Crystal  Symmetry  Case  Theory  Remark  Result
ordered In₀.₅Al₀.₅ScO₃  Cm, #8  -  DFT (PBE)  -  density ρ 4.253 g/cm³; mean nearest-neighbour distance 1.930 angstrom; cell parameter a 13.11 angstrom; length of lattice vector b 3.240 angstrom; lattice constant c 6.191 angstrom; lattice parameter β (conventional cell) 103.3 deg
BiSb3Se3Te3  Cm  sheet, 2 layers  vdW-DF  doubtful  CBM depth below vacuum 4.9 eV
titanium(II) sulfide (TiS)  P6̄m2, #187  (112̄0) facet, 11.4 Å thick film  DFT (PBE)  -  DOS within ~0.2 eV of E_F 0.727 states/eV per atom
CrFeAs  P4/nmm  -  DFT (PBEsol)  doubtful  bulk elastic modulus 178 GPa
IrCoGeSi  P21  neutral Ir-on-Co antisite, 32-atom cell, from the pure elements  DFT (PBEsol)  -  formation energy E_f 0.2 eV
Mo₂RuN₃  Cc, #9  -  r2SCAN meta-GGA  -  DOS within ~0.4 eV of E_F 0.459 states/eV per atom
CoNiGeSi₃  R3m, #160  (112̄0) facet, 5.8 Å thick film  DFT (PBE)  -  work function φ 4.8 eV
AlB2-type tantalum diboride  P6/mmm, #191  (112̄0) facet, 6.2 Å thick film  rev-vdW-DF2  doubtful: it includes the strain energy of another functional's geometry  specific surface energy 2.7 J/m2
B₄Sb₃As  P4̄3m, #215  -  DFT-LDA  -  bulk elastic modulus 116 GPa
FeCo₂Si₆  P3̄m1, #164  (101̄0) facet, 13.0 Å thick film  WC  doubtful  work function φ 4.7 eV
TaNb₂Ru₉  P3̄m1, #164  (0001) facet, 13.3 Å thick film  PW91  doubtful: it includes the strain energy of another functional's geometry  specific surface energy 2.3 J/m2
matlockite-type barium hydride chloride  -  (100) facet, 4.4 Å thick film  rSCAN  -  ionization potential (IP) 5.9 eV
hcp ruthenium metal  P6₃/mmc, #194  (0001) facet, 17.2 Å thick film  DFT-LDA  doubtful: it includes the strain energy of another functional's geometry  specific surface energy 3.4 J/m2
Ga₆Te₃Se₂S  -  two-dimensional crystal  DFT (PBE)  -  largest normal-mode wavenumber at the simulation cell's Brillouin-zone center 285.0 cm^-1
NbW2  Fmmm  (100) surface, 6.4 Å film  DFT (PBEsol)  -  DOS within ~0.2 eV of E_F 1.221 states/eV per atom
Sc₃Al₂GaN₆  C2/m, #12  -  DFT (PBE)  -  longitudinal acoustic velocity (polycrystalline average) 9.097 km s⁻¹; v_t (polycrystal) 5.255 km s⁻¹; elastic Debye temperature θ_D 800.3 K